Calculated properties

GFN1-xTB (tight binding) predicts that NbMoSSe3 (P3m1) (+0.5% biaxial strain in the (0001) plane) (remark: doubtful: it relaxed to a cell whose proportions differ from the given one's by over 8%) has a density of electronic states g(E) within roughly 0.2 eV on either side of the Fermi level of 0.788 states/eV per atom, a ΔE vs. the undeformed cell of 0.464 meV/atom and an average of the two in-plane principal stresses (tension taken as positive) of 0.679 GPa. PW91 gives rhombohedral SnZnTe2 (R-3m) (at 2 GPa) a density of electronic states g(E) within roughly 0.2 eV on either side of the Fermi level of 0.321 states/eV per atom and a Fermi-surface average of v_F of 8.216 10⁵ m/s. vdW-DF-C09 gives hexagonal TaCo (P-6m2) a density of electronic states g(E) within roughly 0.2 eV on either side of the Fermi level of 1.439 states/eV per atom, a Fermi-surface average of v_F of 2.787 10⁵ m/s, a spin polarization near the Fermi level of -16.29 % and a highest spin moment of any atom of 0.640 μB. r2SCAN predicts that cubic LaPbAlNbO6 (F-43m) has a density of electronic states g(E) within roughly 0.2 eV on either side of the Fermi level of 0.535 states/eV per atom. vdW-DF-cx gives tetragonal WMoGe2Si2 (P4mm) (+1% uniaxial strain along [110]) a density of electronic states g(E) within roughly 0.2 eV on either side of the Fermi level of 0.154 states/eV per atom. PBE predicts that alpha-Ti (P63/mmc) has a density of electronic states g(E) within roughly 0.2 eV on either side of the Fermi level of 1.084 states/eV per atom. PBE gives tetragonal Ni2Fe2N (P4/mmm) a density of electronic states g(E) within roughly 0.2 eV on either side of the Fermi level of 0.963 states/eV per atom, a spin polarization near the Fermi level of -59.48 % and a highest spin moment of any atom of 2.387 μB. PBE+rVV10L gives Ta2W3CN4 (Cm) a density of electronic states g(E) within roughly 0.2 eV on either side of the Fermi level of 0.349 states/eV per atom. PBE gives hexagonal MgIn (P-6m2) a density of electronic states g(E) within roughly 0.2 eV on either side of the Fermi level of 0.442 states/eV per atom. LDA predicts that PtGe2 (P6/mmm) has a density of electronic states g(E) within roughly 0.2 eV on either side of the Fermi level of 0.730 states/eV per atom and a Fermi-surface average of v_F of 5.632 10⁵ m/s. r2SCAN gives TiTaNbRu3 (Amm2) (-1.2% biaxial strain in the (010) plane) a density of electronic states g(E) within roughly 0.2 eV on either side of the Fermi level of 0.743 states/eV per atom, a ΔE vs. the undeformed cell of 5.701 meV/atom and an average of the two in-plane principal stresses (tension taken as positive) of -4.640 GPa. revPBE predicts that cubic RuIr (Pm-3m) has a density of electronic states g(E) within roughly 0.2 eV on either side of the Fermi level of 1.711 states/eV per atom, a Fermi-surface average of v_F of 3.641 10⁵ m/s, a spin polarization near the Fermi level of 3.47 % and a highest spin moment of any atom of 0.637 μB. LDA gives trigonal MnFe5 (P-3m1) (-1.5% biaxial strain in the (0001) plane) a density of electronic states g(E) within roughly 0.2 eV on either side of the Fermi level of 1.283 states/eV per atom, a spin polarization near the Fermi level of 44.91 % and a highest spin moment of any atom of 2.000 μB. LAK gives ThAu (Cmcm) a density of electronic states g(E) within roughly 0.2 eV on either side of the Fermi level of 1.053 states/eV per atom and a Fermi-surface average of v_F of 3.208 10⁵ m/s. LDA gives tetragonal WCoAs (P4/nmm) a density of electronic states g(E) within roughly 0.2 eV on either side of the Fermi level of 0.959 states/eV per atom, a spin polarization near the Fermi level of 5.68 % and a highest spin moment of any atom of 0.168 μB. LDA gives V3As2Se3 (P-62m) (remark: not the ground state) a density of electronic states g(E) within roughly 0.2 eV on either side of the Fermi level of 0.831 states/eV per atom, a spin polarization near the Fermi level of 40.61 % and a highest spin moment of any atom of 1.177 μB.